BaRh2Sb2 (space group I4/mmm); DFT (LDA); density of states within about 0.2 eV of the Fermi energy 0.903 states/eV per atom
AsNi2 (space group P4/nmm), constrained to the Cu2As lattice; DFT-r2SCAN; bulk resistivity × MFP, c direction 10.53 10⁻¹⁶ Ω m²
monoclinic Ag2CO3, biaxially strained by -0.75% in the (010) plane; DFT-HSE06 (remark: without LO-TO splitting); highest-frequency Γ mode without LO–TO splitting 1561 cm-1
MoSi2Ta2Zr (space group Fmm2); PET-MAD-S 1.6 (machine-learned potential); modulus of rigidity (Hill average) 94.38 GPa; VRH-averaged elastic modulus E 236.4 GPa; ν (Hill average) 0.252; vL (polycrystal) 5.267 km s⁻¹; S-wave velocity of the polycrystalline material 3.031 km s⁻¹; Debye temperature ΘD from the average sound velocity 395.2 K
B2BrClO6Sr4 (space group P3m1); DFT-PBEsol; lowest q = 0 optical phonon frequency ν_opt (minus sign if imaginary) 64.10 cm-1; ε∞ (isotropic average) 3.127; n_avg (long-wavelength limit, mean over directions) 1.768; birefringence (ne − no) -0.037
MgScCu4 (space group F-43m), on the lattice of MgYCu4; DFT-HSE06; density of states within about 0.2 eV of the Fermi energy 0.427 states/eV per atom
In2Al4N5P (space group P3m1), on the lattice of Ga2Al4N5P; PET-OMat-S (machine-learned potential); lowest q = 0 optical phonon frequency ν_opt (minus sign if imaginary) 27.80 cm-1
GeSi2VW2 (space group Cmmm); r2SCAN+D3(BJ); density of states within about 0.2 eV of the Fermi energy 0.622 states/eV per atom
Ag2NaRbSe2Te4 (space group C2); WC (remark: doubtful: it includes the strain energy of another functional's geometry); formation energy from the elements -0.3 eV per atom
S4TeTl2 (space group I4/m); DFT-r2SCAN; volume 28 Å^3/atom
Ba2GeLi3 (space group R-3m), constrained to the Ba2Mg3Ge lattice; DFT-PBEsol (remark: without LO-TO splitting); highest-frequency Γ mode without LO–TO splitting 304 cm-1
Br2ClInMg (space group P4/mmm), +3% uniaxial deformation along [110], cell otherwise fixed; LAK; E_strained − E_unstrained 3.651 meV/atom; uniaxial stress σ (positive in tension) 1.450 GPa